LaRuB (space group Pnma) / DFT (r2SCAN) / formation energy from the elements: -0.35 eV/atom
WO3(N2O4) (space group P-421m) / r2SCAN+rVV10 / cell volume per atom: 14.7 Å3/atom